pristine Al(111), surface Al atom (bonded to 9 Al, and to C of the adsorbate; 0.2 Å above the adsorbate-free surface's top heavy atom) beside intact adsorbed acetic acid, 0.91 nm⁻² coverage by PBEsol ΔSCF on r2SCAN+rVV10 geometries (remark: its lab check passed, but had no case like this) -> Al 2p3/2 BE (vs. EF, one-point calibration to experiment) 72.62 eV, EB(Al 2p3/2) − EB(substrate Al 2p3/2) -0.02 eV
gas-phase dissociative ionization e⁻ + Sc(MeCp)2 → Sc(MeCp) + MeCp⁺ + 2 e⁻ by ωB97M-V//ωB97X-D3(BJ) (remark: not checked against measurements; a ground state's spin is unsure) -> minimum energy thermochemically required for the reaction at 0 K 12.49 eV
AlH2Br* → AlHBr* + H* step on the Al-terminated γ-TiAl(110) slab by rev-vdW-DF2 (remark: this method missed its lab check) -> apparent activation energy relative to the gas-phase reactant -2.02 eV
Si–N bond scission in aqueous Si(CH3)2(NH2)-NHSiH3, a molecular model of SiCN, by H2O with the aid of H3PO4, associative pathway, 3 additional explicit waters, etchant concentration 1 mol/L by PBE0-D3(BJ)/SMD//B3LYP-D4 (remark: this method missed its lab check) -> relative free energy of the product complex (PC) at 25 °C, with the sum of the isolated reactants set to zero -48.7 kJ mol⁻¹
perovskite SrTiO3/BaZrO3 (001) superlattice, 3 and 1 cation planes in turn, stress-free, space group Pc, pseudocubic axes a ≤ b, single domain at 0 K and fixed strain by PBEsol (remark: the same calculation in r2SCAN+rVV10 missed its lab check; the cell is polar, so this may be a frozen ferroelectric's response; omits the quantum motion that keeps real SrTiO3 non-polar) -> smallest principal value of the zero-frequency dielectric tensor 38.5, principal static dielectric constant ε2 (ε1 ≤ ε2 ≤ ε3) 61.1, largest eigenvalue of the static dielectric tensor 85.5
AlN (wurtzite), Y content 8.33% of cation sites, (0001) growth plane, 0% biaxial strain, disorder represented by a single quasi-random Al44Y4N48 supercell by r2SCAN+rVV10 -> effective coordination number of aluminum 4.0, mean bond length at Al sites 1.899 angstrom, effective coordination number of yttrium 4.1, mean bond length at Y sites 2.191 angstrom, effective coordination number of nitrogen 3.8, mean bond length at N sites 1.906 angstrom
H-passivated Si(110) (one H per top Si atom) in which 4.8 H/nm² have been swapped for Cl, removal of one surface atom as SiCl4(g), simulation cell with a 1.25 nm² cross-section parallel to the surface by RPBE//r2SCAN+rVV10 (remark: not checked against measurements; an upper bound) -> removal energy at the easiest site found, with any ligands taken from the surface 3.91 eV
low-density a-InGaZnO4 (ρ = 5.53 g/cm³), O atom (neighbours Ga at 1.81 Å (which has 4 O), Zn at 2.11 Å (4 O), In at 2.24 Å (4 O), In at 2.49 Å (5 O); 2.14 Å from the defect) at an O vacancy (charge +2; the missing O was bonded to 2 In and 1 Ga; nearest metals In at 2.2 Å, Ga at 2.3 Å, In at 2.4 Å, In at 3.3 Å and Ga at 3.6 Å) by HSE06 on r2SCAN geometries (remark: such values missed their lab check; a learned potential made the glass) -> ¹⁷O quadrupolar coupling constant C_Q 3.73 MHz, quadrupolar asymmetry parameter ηQ 0.51
α-alumina in R-3c, no. 167, interstitial copper, charge +2, spin 1/2, about Ci symmetry, nucleus: Al with 6 O at 1.82 to 2.07 Å, 3.7 Å from the atom with the most spin, mean of 4 alike by HSE06 (remark: the isotropic part lacks core polarization) -> smallest-magnitude principal value of the ²⁷Al hyperfine tensor 1.04 MHz, intermediate-magnitude principal component of A(²⁷Al) 1.18 MHz, largest-magnitude principal component of A(²⁷Al) 3.30 MHz
orthorhombic-phase (100) Hf0.5Zr0.5O2 on top of a-SiO2, Zr atom (bonded to 6 O at 2.00 to 2.23 Å; 1.2 Å into the orthorhombic Hf0.5Zr0.5O2 from the interface) in a stack by HSE06 (remark: one small model of the interface; the alloy is an ordered stand-in) -> ground-state IAO charge of Zr 1.63 e
gaseous GeH2(SiH3)⁻, singlet, anion of: dihydrido(silyl)germanium by ωB97X-D3(BJ) -> germanium–hydrogen distance (centre to ligand) 1.601 angstrom, r(Ge-Si) 2.407 angstrom, bond angle ∠(H–Ge–H) 94 degrees, H–Ge–Si angle 92 degrees
(10-10) surface of β-Si3N4 with NH2 and NH coverages of 4.5 and 4.5 nm⁻², C atom (in C6H18HfN3; bonded to 3 H and N; one of 6 alike) of the adsorbed product of the step N-H* + Hf(NMe2)4 → N-Hf(NMe2)3* + HNMe2, 0.76 nm⁻² coverage by HSE06 ΔSCF on r2SCAN+rVV10 geometries (remark: not checked against measurements; the product may have lower forms) -> core-level shift (CLS) of C 1s referenced to the C atom with 3 H and one N as nearest neighbors in an isolated Hf(NMe2)4 molecule -1.54 eV
clean (-111) face of HfO2 in the monoclinic phase, C atom (bonded to 2 H, C and Ga, and to Hf of the surface) of intact adsorbed GaEt3, 0.76 nm⁻² coverage by PBEsol ΔSCF on r2SCAN+rVV10 geometries (remark: not checked against measurements) -> core-level C 1s binding-energy shift (relative to C bonded to 2 H, C and Ga in gaseous GaEt3) -0.75 eV
a free-standing (0001) film of 2 cation layers cut from wurtzite (P63mc) AlN, 2×2 cell, with 3 × (F⁻ added on the positive face and H⁺ added on the negative face) per 33 Å² cell by LDA on r2SCAN+rVV10 geometries (remark: not checked against measurements) -> γ_surf (mean of both faces, relative to the crystal and free HF at 0 K) -0.1 J/m², ΔE vs. bulk WZ (P63mc) + free HF at 0 K -71.2 meV per cation
gaseous InMe2I, name: iododimethylindium by r2SCAN-D4//ωB97X-D3(BJ) (remark: not checked against measurements) -> vertical ionization potential 8.58 eV, adiabatic IE 8.44 eV, adiabatic electron affinity (EA_a) 1.07 eV
the gas-phase ion-pair formation e⁻ + SiH3CH2SiH2Me → SiH3CH2SiH2⁺ (rearranged) + CH3⁻ + e⁻, parent molecule: 1,3-disilabutane by r2SCAN-D4//ωB97X-D3(BJ) (remark: not checked against measurements) -> minimum energy thermochemically required for the reaction at 0 K 10.32 eV